Simulation summary

Compound & Symmetry & Case & Method & Remark & Surface energy γ [J/m2] & experimental value \\
\hline
orthorhombic Al$_{5}$P$_{2}$As$_{2}$Sb & Imm2 & (010) surface, 6.0 Å thick & LDA & - & 0.97 & - \\
B8 MgTe & - & (10$\bar{1}$0) surface, 18.3 Å thick & LDA & - & 0.58 & - \\
orthorhombic CoNiSi$_{2}$ & Pmn2$_{1}$ & (100) surface, 7.8 Å thick & PBEsol & - & 2.34 & - \\
tetragonal PbBi & P4/mmm & (110) surface, 15.0 Å thick & PBE & - & 0.35 & - \\
rhombohedral Cd$_{4}$ZnTe$_{5}$ & R3m & (11$\bar{2}$0) surface, 9.1 Å thick & PBEsol & - & 0.25 & - \\
ZnSe & - & (110) surface, 10.1 Å thick & PET-OMat-S (machine-learned potential) & - & 0.31 & surface energy = 0.6 J/m² ((110) face, fracture energy, fracture experiments) \\
rock-salt LaAs & Fm-3m & (001) surface, 15.3 Å film & WC & doubtful: it includes the strain energy of another functional's geometry & 0.65 & - \\
Cu2Zn & I4/mmm & (100) surface, 3.9 Å film & WC & doubtful: it includes the strain energy of another functional's geometry & 1.68 & - \\
orthorhombic Ni$_{2}$GeSi & Pmn2$_{1}$ & (100) surface, 8.5 Å thick & SevenNet-0 (machine-learned potential) & - & 1.27 & - \\
monoclinic CdBiO$_{2}$Br & P2$_{1}$/m & (010) surface, 8.4 Å thick & PBE+D3(BJ) & doubtful: it includes the strain energy of another functional's geometry & 0.58 & - \\
orthorhombic Sc$_{4}$InN$_{5}$ & Immm & (010) surface, 9.0 Å thick & r²SCAN & - & 1.25 & - \\
tetragonal Sr$_{2}$MgWO$_{6}$ & I4/m & (100) surface, 5.6 Å thick & LDA & doubtful: it includes the strain energy of another functional's geometry & 1.43 & - \\
rhombohedral Cd$_{2}$PCl & R3m & (11$\bar{2}$0) surface, 4.3 Å thick & r²SCAN & - & 0.22 & - \\
ThNi & Pnma & (100) surface, 6.9 Å film & PBEsol & - & 1.65 & - \\
hexagonal TiMoN$_{2}$ & P$\bar{6}$m2 & (11$\bar{2}$0) surface, 7.1 Å thick & PBE & doubtful: it includes the strain energy of another functional's geometry & 2.66 & - \\
Pd & - & (001) surface, 7.8 Å thick & LDA & doubtful: it includes the strain energy of another functional's geometry & 2.17 & Pd (fcc, Fm-3m): mean surface energy = 2.1 J/m² \\
trigonal Ga$_{2}$NP & P3m1 & (11$\bar{2}$0) surface, 7.0 Å thick & PBEsol & - & 0.42 & - \\
L12 PtCu$_{3}$ & - & (111) surface, 4.3 Å thick & PET-MAD-S 1.6 (machine-learned potential) & - & 1.69 & - \\
orthorhombic BaCuO$_{2}$ & Cmcm & (001) surface, 4.0 Å thick & r²SCAN & - & 0.71 & - \\
orthorhombic ZrP$_{2}$ & Pnma & (010) surface, 3.5 Å thick & PBEsol & - & 1.33 & - \\
ThCr2Si2-type BaRh$_{2}$As$_{2}$ & - & (101) surface, 7.7 Å thick & r²SCAN & doubtful: it includes the strain energy of another functional's geometry & 0.77 & - \\
orthorhombic TiTaSi$_{2}$ & Immm & (100) surface, 7.1 Å thick & LDA & doubtful: it includes the strain energy of another functional's geometry & 2.42 & - \\
orthorhombic GeSiO$_{4}$ & Cmmm & (100) surface, 9.1 Å thick & PET-OMat-S (machine-learned potential) & - & 1.12 & - \\
hexagonal HgSn$_{3}$ & P6$_{3}$/mmc & (0001) surface, 8.2 Å thick & PBEsol & - & 0.40 & - \\
rhombohedral BiAlO3 & R3c & (11-20) surface, 5.4 Å film & MACE-MPA-0 (machine-learned potential) & - & 0.47 & - \\
GaAs & - & (110) surface, 22.0 Å thick & revPBE & doubtful: it includes the strain energy of another functional's geometry & 0.47 & surface energy = 0.86 J/m² (zinc-blende, (110) face) \\
trigonal Zn$_{3}$Si$_{2}$GeN$_{6}$ & P31m & (10$\bar{1}$0) surface, 4.7 Å thick & LDA & doubtful: it includes the strain energy of another functional's geometry & 1.69 & - \\
tetragonal LaIrP & I4$_{1}$md & (110) surface, 7.3 Å thick & r²SCAN & doubtful: it includes the strain energy of another functional's geometry & 1.15 & - \\
Cu3Au-type HfIr$_{3}$ & - & (111) surface, 9.1 Å thick & PBE & doubtful: it includes the strain energy of another functional's geometry & 2.43 & - \\
PtCu2 & P-3m1 & (11-20) surface, 6.7 Å film & SevenNet-l3i5 (machine-learned potential) & - & 1.85 & - \\
Si2CGe & Pmn21 & (100) surface, 10.1 Å film & PBEsol & - & 1.06 & - \\
rhombohedral Zr$_{2}$CN & R$\bar{3}$m & (11$\bar{2}$0) surface, 8.2 Å thick & r²SCAN & - & 3.13 & - \\